{"formula": "amorphous InGaZnO4 of low density (5.24 g/cm³)", "case": "O atom (neighbours Ga at 1.87 Å (which has 4 O), Zn at 2.04 Å (4 O), In at 2.25 Å (6 O), In at 2.25 Å (5 O); 3.89 Å from the defect) at an O vacancy holding one H (charge -1; as H on metal; the missing O was bonded to 2 In and 2 Zn; nearest metals Zn at 2.1 Å, In at 2.2 Å, In at 2.3 Å, Zn at 2.3 Å and Ga at 3.4 Å)", "xc": "HSE06 on r2SCAN geometries", "remark": "such values missed their lab check; a learned potential made the glass; it may ionize in a larger cell; metals trap two of the electrons, and in HSE06 such forms are almost never as stable as charge +1", "C_Q (e²qQ/h) of ¹⁷O [MHz]": -1.60, "EFG tensor asymmetry": 0.76}